DFT results

Co₄Ga [I4/m], (110) facet, top layer Ga, then Co / DFT (r2SCAN) / work function 4.33 eV
Cu₃Se₂ [P4̄2₁m], (110) facet, top layer Cu, then Se / DFT (r2SCAN) / work function 5.46 eV
L12 Mn₃Rh, (110) facet, top layer a half layer of MnRh, then 2 Mn / DFT (r2SCAN) / work function 4.02 eV
YPdGa₂Al₄ [P4/mmm], (102) facet, top layer Al, then Ga / DFT (r2SCAN) / work function 4.43 eV
Ca₅Ga₃ [I4/mcm], (101) facet, top layer a half layer of Ca, then Ca and Ga / DFT (r2SCAN) / work function 2.76 eV
Rh3PtGe4 [Pm], (001) surface, ending in Ge over Rh, Rh, Ge, Ge and Pt / DFT (r2SCAN) / work function 4.50 eV
CrB [Cmcm], (001) facet, top layer CrB, then CrB / DFT (r2SCAN) / work function 4.73 eV [experiment: CrB (Cmcm): work function 3.03 eV (298 K)]
LaMnCoGe₂ [I4̄m2], (103) facet, top layer a half layer of Mn, then Ge / DFT (r2SCAN) / work function 3.67 eV
Ag2CuGeS4 [I-4], (101) surface, ending in S over Cu / DFT (r2SCAN) / work function 6.25 eV
Ca4Rh3H12 [Im-3m], (100) surface, ending in half a plane of Ca4H2 over H / DFT (r2SCAN) / work function 1.65 eV
MnFe₂Ge₂ [Pmma], (101) facet, top layer a half layer of Ge, then MnFe / DFT (r2SCAN) / work function 4.26 eV
Gd₃Sn₇ [Cmmm], (010) facet, top layer Gd, then Sn / DFT (r2SCAN) / work function 2.72 eV
YbCuSi [P6₃/mmc], (0001) facet, top layer Yb, then CuSi / DFT (r2SCAN) / work function 2.99 eV
Ba₃MgO [Pm3̄m], (110) facet, top layer a half layer of Ba, then BaMgO / r2SCAN+rVV10 / work function 2.66 eV
Sr4Mg3Ag [P4/mmm], (100) surface, ending in half a plane of Sr over Mg3Ag / DFT (r2SCAN) / work function 2.70 eV
Zr2V2C3 [C2/m], (100) surface, ending in C over Zr / DFT (r2SCAN) / work function 5.28 eV
Ti₂Ni [Fd3̄m], (111) facet, top layer 3 Ni, then 3 Ti / DFT (r2SCAN) / work function 4.15 eV
GdCu [Pm3̄m], (111) facet, top layer Gd, then Cu / DFT (r2SCAN) / work function 2.44 eV
ZrAuIn [F-43m], (110) surface, ending in ZrAuIn over ZrAuIn / DFT (r2SCAN) / work function 4.10 eV
Pd5CdP [P4/mmm], (100) surface, ending in Pd2Cd over Pd3P / DFT (r2SCAN) / work function 4.40 eV
SrAuZn₂Al [Imm2], (001) facet, top layer Zn, then ZnAl / DFT (r2SCAN) / work function 4.19 eV
L21 Rh₂MnAl, (111) facet, top layer a half layer of Rh, then Mn / DFT (r2SCAN) / work function 4.22 eV
Ba3Al2Si2 [Immm], (013) surface, ending in Ba over Al / DFT (r2SCAN) / work function 1.86 eV
W₃Mo [Fm3̄m], (111) facet, top layer W, then W and W / DFT (r2SCAN) / work function 4.23 eV